First-principles data

Formula	Symmetry	Case	Method	Remark	Result
2H-aluminum nitride	-	Si_Al-V_N complex, charge -3, spin 1/2, about Cs symmetry, nucleus: Al with 4 N at 1.81 to 1.93 Å, 3.24 Å from the atom with the most spin, mean of 2 alike	PBEsol on HSE06 geometries	-	quadrupole coupling constant CQ(²⁷Al) -9.02 MHz; spin density integrated over the atom's Voronoi cell 0.000 electrons
monoclinic hafnium oxide	-	F_O-Ti_Hf complex, charge -1, spin 1, on the O site with 3 Hf at a mean 2.08 Å, about C1 symmetry, nucleus: Ti with 6 O at 2.13 to 2.34 Å and 1 F at 2.22 Å, part of the defect and with the most spin	DD-PBE0 on HSE06 geometries	transition-metal guests' couplings missed their lab check; the orbital term is left out, and may be large	axial component of the ⁴⁷Ti hyperfine tensor, (A∥ − a_iso)/2 -3.18 MHz
W(001)/orthorhombic Hf0.5Zr0.5O2/W(001) stack with 6.0 extra O atoms per nm²	-	O vacancy (1.4 Å outside the electrode's outer plane that the polarization points away from; nearest its centre are O at 0.1 Å, W at 2.1 Å and Hf at 2.1 Å) in a stack	PBEsol on r2SCAN geometries	atoms' shifts narrowly missed their lab check; one small model of the interface; the stack has a lower, rebuilt form; atoms move off their sites; the defect has rebonded away from its first site	change in initial-state O 1s binding energy caused by the defect at one atom 0.1 Å from its centre 0.48 eV; defect-induced W 4f XPS binding energy shift in the initial-state approximation, averaged over 2 atoms located 2.1 Å from the center of the defect -0.01 eV; change in initial-state Hf 4f binding energy caused by the defect at one atom 2.1 Å from its centre -0.06 eV; change in initial-state O 1s binding energy caused by the defect at one atom 2.6 Å from its centre 0.71 eV; change in initial-state O 1s binding energy caused by the defect at one atom 2.9 Å from its centre 0.08 eV; change in initial-state O 1s binding energy caused by the defect at one atom 3.0 Å from its centre 0.02 eV
θ-alumina	#12	V_O-V_O complex, charge +1, spin 1/2, on the O site with 3 Al at a mean 1.83 Å and the O site with 3 Al at a mean 1.79 Å, about C1 symmetry, nucleus: O with 4 Al at 1.84 to 1.99 Å, 4.19 Å from the atom with the most spin	DD-PBE0 on HSE06 geometries	this charge is never the stable one	¹⁷O isotropic hyperfine coupling constant -29.2 MHz; anisotropic part b of the ¹⁷O hyperfine interaction (A∥ = a_iso + 2b) -3.66 MHz; ¹⁷O CQ -1.78 MHz; spin density integrated over the atom's Voronoi cell 0.029 electrons
dried amorphous SiO2, with strained, exposed Si and 1.4 free OH per nm²	-	reaction O-H* + SiH3(NiPr2) → O-SiH3* + HNiPr2 (first ligand exchange), calculated in a cell of 1.45 square nanometers	r2SCAN+rVV10	one patch of a glass that a learned potential made; so low a frequency is only rough	lower bound on the magnitude of the unstable-mode frequency at the transition state 57 cm-1
GeO2 (amorphous)	-	reaction Ge-O + CH3OH → Ge-OCH3 + H-O of one molecule with one Ge-O bond, single 1.77 Å bond picked for low TS energy, attacked Ge 4-fold coordinated by O, leaving O 2-fold coordinated by Ge, bond angle at that O 124°	r2SCAN+rVV10	barely checked against measurements; a learned potential made the glass; probably about 0.2 eV too low, to judge by coupled cluster on molecules	reaction barrier measured from the free molecule and the empty glass -0.25 eV
m-zirconia	-	Ti_Zr-V_O complex, charge +1, spin 1/2, on the O site with 3 Zr at a mean 2.09 Å, about C1 symmetry, nucleus: Zr with 6 O at 2.00 to 2.25 Å, 3.59 Å from the atom with the most spin	PBEsol on HSE06 geometries	-	spin density integrated over the atom's Voronoi cell 0.055 electrons
amorphous phase of In-Ga-Zn-O with 1:2:1 cation stoichiometry	-	O atom (bonded to 3 Ga; 2.62 Å from the defect) at an O vacancy (charge +2; the missing O was bonded to 1 In, 1 Ga and 1 Zn; nearest metals Zn at 2.5 Å, In at 2.8 Å, Ga at 2.9 Å, Ga at 3.2 Å and Zn at 3.3 Å)	HSE06 on r2SCAN geometries	such values missed their lab check; a learned potential made the glass; the sign means little, as η is near 1	¹⁷O quadrupole coupling C_Q (eQV_zz/h) 5.96 MHz